Task: estimate the r²SCAN result for LaPdGaN (P4/nmm).
Answer: mean Bader charge on lanthanum atoms 1.78 e, mean Bader charge on palladium atoms -0.59 e, mean Bader charge on gallium atoms 0.55 e and mean Bader charge on nitrogen atoms -1.74 e

Task: estimate the r²SCAN result for Pd2ZnSi (Cmcm).
Answer: mean Bader charge on palladium atoms -0.59 e, mean Bader charge on zinc atoms 0.49 e and mean Bader charge on silicon atoms 0.69 e

Task: estimate the r²SCAN+U result for orthorhombic YNiO3 perovskite.
Answer: mean Bader charge on yttrium atoms 2.25 e, mean Bader charge on nickel atoms 1.42 e and mean Bader charge on oxygen atoms -1.23 e

Task: estimate the r²SCAN+rVV10 result for C11H9N3 (P-1).
Answer: mean Bader charge on carbon atoms 0.29 e, mean Bader charge on hydrogen atoms 0.07 e and mean Bader charge on nitrogen atoms -1.29 e

Q: What does r²SCAN give for ScMgPd14 (P4/mmm)?
A: The mean Bader charge on scandium atoms is 1.66 e, the mean Bader charge on magnesium atoms is 1.62 e and the mean Bader charge on palladium atoms is -0.23 e.

Task: estimate the r²SCAN result for Pt12In3Sb (P4/mmm).
Answer: mean Bader charge on platinum atoms -0.38 e, mean Bader charge on indium atoms 1.14 e and mean Bader charge on antimony atoms 1.09 e

Q: What does r²SCAN give for HfRhCu2 (I4/mmm)?
A: The mean Bader charge on hafnium atoms is 1.67 e, the mean Bader charge on rhodium atoms is -1.06 e and the mean Bader charge on copper atoms is -0.31 e.

Task: estimate the r²SCAN+U result for Rb3Np2O5F2 (Cmmm).
Answer: mean Bader charge on rubidium atoms 0.86 e, mean Bader charge on neptunium atoms 2.63 e, mean Bader charge on oxygen atoms -1.24 e and mean Bader charge on fluorine atoms -0.83 e

Q: What does r²SCAN give for ZrIr6Ga5 (Cmmm)?
A: The mean Bader charge on zirconium atoms is 1.81 e, the mean Bader charge on iridium atoms is -0.96 e and the mean Bader charge on gallium atoms is 0.79 e.

Q: What does r²SCAN give for CaPd3Au (Imma)?
A: The mean Bader charge on calcium atoms is 1.44 e, the mean Bader charge on palladium atoms is -0.31 e and the mean Bader charge on gold atoms is -0.52 e.

Task: estimate the r²SCAN result for Sr4IrGa3 (Pmm2).
Answer: mean Bader charge on strontium atoms 1.28 e, mean Bader charge on iridium atoms -1.93 e and mean Bader charge on gallium atoms -1.06 e

Task: estimate the r²SCAN result for LaMg6Si2 (P4/mmm).
Answer: mean Bader charge on lanthanum atoms 1.39 e, mean Bader charge on magnesium atoms 0.56 e and mean Bader charge on silicon atoms -2.38 e

Q: What does r²SCAN+rVV10 give for Fr2PbS3 (C2/m)?
A: The mean Bader charge on francium atoms is 0.83 e, the mean Bader charge on lead atoms is 1.17 e and the mean Bader charge on sulfur atoms is -0.94 e.

Task: estimate the r²SCAN result for InGa2SnS6 (C2/c).
Answer: mean Bader charge on indium atoms 1.47 e, mean Bader charge on gallium atoms 1.34 e, mean Bader charge on tin atoms 1.40 e and mean Bader charge on sulfur atoms -0.93 e

Q: What does r²SCAN+U+rVV10 give for NaLiCoCl4 (C2)?
A: The mean Bader charge on sodium atoms is 0.88 e, the mean Bader charge on lithium atoms is 0.91 e, the mean Bader charge on cobalt atoms is 1.24 e and the mean Bader charge on chlorine atoms is -0.76 e.

Q: What does r²SCAN+U give for Ni3(PO4)2 (P-1)?
A: The mean Bader charge on nickel atoms is 1.41 e, the mean Bader charge on phosphorus atoms is 3.87 e and the mean Bader charge on oxygen atoms is -1.50 e.